DFT results

According to r2SCAN, largely disordered HfPt on amorphous HfO2 with 7 O/nm² between them (remark: a learned potential made the glass; this method failed its lab check) has an effective work function (EWF) of 3.968 eV.

According to r2SCAN, amorphous ZrO$_{2}$ covered by largely disordered BaPt, with 7 O/nm² at the interface (remark: a learned potential made the glass; this method failed its lab check) has an effective work function (EWF) of 3.873 eV.

According to r2SCAN, amorphous ZrO$_{2}$ covered by largely disordered LuNi, with 2 O/nm² at the interface (remark: a learned potential made the glass; this method failed its lab check) has an effective work function (EWF) of 3.463 eV.

At the r2SCAN level, crystalline Mo3Tc on amorphous ZrO2 with 2 O/nm² between them (remark: a learned potential made the glass; this method failed its lab check) shows an effective work function (EWF) of 4.125 eV.

According to r2SCAN, amorphous ZrO$_{2}$ covered by Ag$_{3}$Ru (remark: a learned potential made the glass; this method failed a lab check: effective work function on HfO₂) has an effective work function (EWF) of 4.172 eV.

At the r2SCAN level, amorphous HfSiO$_{4}$ covered by crystalline MoTi, with 2 O/nm² at the interface (remark: a learned potential made the glass; this method failed its lab check) shows an effective work function (EWF) of 4.086 eV.

According to r2SCAN, Pb3Cu on amorphous ZrO2 (remark: a learned potential made the glass; this method failed a lab check: effective work function on HfO₂) has an effective work function (EWF) of 4.231 eV.

According to r2SCAN, amorphous Al$_{2}$O$_{3}$ covered by LuNb (remark: a learned potential made the glass; this method failed a lab check: effective work function on HfO₂) has an effective work function (EWF) of 3.472 eV.

At the r2SCAN level, amorphous HfO$_{2}$ covered by W$_{3}$Si (remark: a learned potential made the glass; this method failed a lab check: effective work function on HfO₂) shows an effective work function (EWF) of 4.035 eV.

At the r2SCAN level, amorphous Al$_{2}$O$_{3}$ covered by largely disordered Sc$_{3}$Tl, with 7 O/nm² at the interface (remark: a learned potential made the glass; this method failed its lab check) shows an effective work function (EWF) of 2.946 eV.

At the r2SCAN level, amorphous HfO$_{2}$ covered by largely disordered TiTl, with 4.5 O/nm² at the interface (remark: a learned potential made the glass; this method failed its lab check) shows an effective work function (EWF) of 3.748 eV.

At the r2SCAN level, crystalline WAlN2 on amorphous ZrO2 with 7 O/nm² between them (remark: a learned potential made the glass; this method failed its lab check) shows an effective work function (EWF) of 4.378 eV.

At the r2SCAN level, crystalline Ta3WN4 on amorphous Al2O3 with 4.5 O/nm² between them (remark: a learned potential made the glass; this method failed its lab check) shows an effective work function (EWF) of 5.539 eV.

According to r2SCAN, amorphous HfO$_{2}$ covered by largely disordered TiZr, with 4.5 O/nm² at the interface (remark: a learned potential made the glass; this method failed its lab check) has an effective work function (EWF) of 3.608 eV.

According to r2SCAN, amorphous HfSiO$_{4}$ covered by crystalline Nb$_{3}$Ru, with 4.5 O/nm² at the interface (remark: a learned potential made the glass; this method failed its lab check) has an effective work function (EWF) of 4.416 eV.

According to r2SCAN, amorphous Al$_{2}$O$_{3}$ covered by largely disordered Y$_{3}$Zn, with 2 O/nm² at the interface (remark: a learned potential made the glass; this method failed its lab check) has an effective work function (EWF) of 3.358 eV.

According to r2SCAN, amorphous SiO$_{2}$ covered by Fe$_{3}$Lu (remark: a learned potential made the glass) has an effective work function (EWF) of 3.499 eV, a Φ$_{m}$ of the separated electrode of 3.023 eV and a work of adhesion W$_{ad}$ for rigid separation of 2.851 J m⁻².

At the r2SCAN level, amorphous SiO$_{2}$ covered by Mo$_{3}$Ti (remark: a learned potential made the glass) shows an effective work function (EWF) of 4.015 eV, a Φ$_{m}$ of the separated electrode of 3.754 eV and a work of adhesion W$_{ad}$ for rigid separation of 2.448 J m⁻².

According to r2SCAN, amorphous ZrO$_{2}$ covered by Fe (remark: a learned potential made the glass; this method failed a lab check: effective work function on HfO₂) has an effective work function (EWF) of 4.284 eV.

According to r2SCAN, amorphous HfO$_{2}$ covered by Zr$_{3}$Ru (remark: a learned potential made the glass; this method failed a lab check: effective work function on HfO₂) has an effective work function (EWF) of 3.450 eV.

At the r2SCAN level, crystalline HfWC2 on amorphous Al2O3 with 7 O/nm² between them (remark: a learned potential made the glass; this method failed its lab check) shows an effective work function (EWF) of 4.519 eV.

According to r2SCAN, amorphous ZrO$_{2}$ covered by crystalline NbRe, with 2 O/nm² at the interface (remark: a learned potential made the glass; this method failed its lab check) has an effective work function (EWF) of 3.998 eV.

According to r2SCAN, amorphous ZrO$_{2}$ covered by crystalline AlV, with 7 O/nm² at the interface (remark: a learned potential made the glass; this method failed its lab check) has an effective work function (EWF) of 3.898 eV.

According to r2SCAN, largely disordered Ni3La on amorphous ZrO2 with 7 O/nm² between them (remark: a learned potential made the glass; this method failed its lab check) has an effective work function (EWF) of 3.875 eV.